Compound & Case & Functional & Remark & Bader atomic charge q(Hf) in the electronic ground state [e] & Bader charge of Hf with the core hole (hole charge included) [e] \\
\hline
a-HfO$_2$ with OH coverage of 6.7 nm⁻² & surface Hf atom (bonded to 6 O, and to Cl of the adsorbate; 3.2 Å below the adsorbate-free surface's top heavy atom; one of 2 alike) beside reacted WCl6 (split into Cl5W (on Hf and O) and Cl (on Hf)), coverage = 0.84/nm2 & r2SCAN on r2SCAN+rVV10 geometries & one small patch, and a learned potential made the glass; other products may be lower & 2.64 & 2.77 \\